Task: estimate the RPBE result for a bismuth adatom on aluminum (100) (remark: the same calculation in r2SCAN+rVV10 missed its lab check on metal adatoms).
Answer: adsorption energy from the free atom (negative if bound) -2.931 eV

Q: What does GGA-PBEsol give for a single Ti atom adsorbed on the Cu(110) surface at a biaxial tensile strain of 3% (remark: the same calculation in r2SCAN+rVV10 missed its lab check on metal adatoms; the adatom is metastable, as it's lower once it enters or rearranges the surface)?
A: The adsorption energy from the free atom (negative if bound) is -4.710 eV.

Task: estimate the r2SCAN+rVV10 result for a rhodium adatom on gold (100) (remark: this method missed its lab check on metal adatoms; the adatom is metastable, as it's lower once it enters or rearranges the surface; functionals disagree on its spin).
Answer: adsorption energy from the free atom (negative if bound) -3.884 eV

Task: estimate the GGA-PBEsol result for a single cobalt adatom on Ru(0001) whose surface layer is a quarter Ir (remark: the same calculation in r2SCAN+rVV10 missed its lab check on metal adatoms; the added element's arrangement is assumed).
Answer: adsorption energy from the free atom (negative if bound) -4.721 eV